PET-OMat-S (machine-learned potential) predicts that rhombohedral yttrium tantalum nitride (YTaN₂) (#166) has a bulk elastic modulus of 228 GPa.